{"formula": "Sr3Zn3Ga", "sg": "P-1", "xc": "MS0", "density of states within about 0.4 eV of the Fermi level [states/eV per atom]": 0.646}
{"formula": "FeCo5Al4", "case": "film with its surfaces parallel to the (110) planes, about 8 Å thick, with Zn for the outermost Al", "xc": "DFT (PBEsol)", "calculated band gap [eV]": 0.00}
{"formula": "Rb2NaMnO4 (0 1 0) surface", "sg": "P21/m", "case": "14.9 Å film", "xc": "HSEsol", "calculated band gap [eV]": 3.15}
{"formula": "discandium trisulfide (Sc2S3)", "sg": "Fddd", "case": "(0 0 1) surface plane, 5.5 Å film", "xc": "hybrid DFT (HSE06)", "electron affinity [eV]": 3.36}